Calculated properties

| formula | space group | method | result |
|---|---|---|---|
| NaInSe2 | R-3m | PET-OMAD-S (machine-learned potential) | bulk modulus 41 GPa |
| HfTiO4 | I41/amd | PET-OMat-S (machine-learned potential) | V/N 12 Å3/atom |